Computed values

compound	symmetry	case	method	remark	A(¹¹⁵In) principal value (smallest in magnitude) [MHz]	intermediate-magnitude principal value of the ¹¹⁵In hyperfine tensor [MHz]	¹¹⁵In HFC tensor principal value of greatest magnitude [MHz]
rutile SnO2	P42/mnm	In on Sn's site next to Nb on Sn's site, charge +1, spin 1/2, about Cs symmetry, nucleus: In with 6 O at 2.09 to 2.28 Å, part of the defect, 2.28 Å from the atom with the most spin	HSE06	the isotropic part lacks core polarization	-44.2	-46.0	-50.7
c-indium oxide	-	Ga_In–N_O center, charge +3, spin 1, on the In site with 6 O at a mean 2.19 Å, about C1 symmetry, nucleus: In with 5 O at 2.08 to 2.17 Å, 2.9 Å from the atom with the most spin	HSE06	the ground state is unsure; the isotropic part lacks core polarization	-17.1	-23.6	-24.4